GaBAs2 (P3m1), on the lattice of GaBP2; PBEsol; elastic stiffness constant C33 369.1 GPa; elastic stiffness constant C44 32.65 GPa; Poisson's ratio (Hill) 0.358; aggregate compressional wave velocity V_P 6.022 km/s; v_t (polycrystal) 2.832 km/s; Debye temperature (elastic) 380.1 K
scandium gallium nitride (Sc2GaN3) (I4/mmm); PET-MAD-S 1.6 (machine-learned potential); bulk modulus B 199 GPa
MgCd3Zn2S6 (P3m1); PET-OMat-S+D3(BJ) (machine-learned potential); ΔE_f -0.86 eV/atom
SnO2 (Fddd); PBEsol; computed band gap E_g 2.00 eV; vs experimental value: SnO2 (phase not stated): band gap = 3.6 eV (macroscopic bulk)
Pb2ZrTiO6 (Amm2), at 15 GPa; SevenNet-0 (machine-learned potential); cell volume per atom 12.7 A^3/atom
Cd2FeClBr5 (P3m1); rVV10; density of states within about 0.2 eV of the Fermi energy 0.401 states/eV per atom; electron spin polarization in an energy window around E_F -100 %; largest local spin magnetic moment μ_spin 3.491 Bohr magnetons
ruthenium cobalt nickel silicide (Ru6CoNiSi4) (Pm); PBE; cell volume per atom 12.7 A^3/atom
LiF (Fm-3m); PBE; relative permittivity ε_r (electronic contribution, averaged over directions) 2.050; zero-frequency electronic refractive index (directional average) 1.432; birefringence (n_e − n_o) 0.000; vs experimental value: electronic permittivity = 1.9 (cubic), refractive index = 1.3943 (single crystal, at 589 nm)
CdZnSi2O6 (C2/c); PBEsol; cell volume per atom 11.3 A^3/atom
Au3Cu (Pm-3m), -1% uniaxial strain along [001]; r2SCAN; mean Fermi velocity ⟨v_F⟩ 8.989 10⁵ m/s; E(ε) − E(0) 0.392 meV/atom; uniaxial stress (tension positive) -0.688 GPa
hafnium vanadium oxide (Hf3VO8) (Pmmm); r2SCAN; largest local spin magnetic moment μ_spin 1.068 Bohr magnetons
strontium palladium arsenide (SrPd2As2) (I4/mmm); LDA (remark: without LO-TO splitting); highest-frequency Γ mode without LO–TO splitting 220 cm⁻¹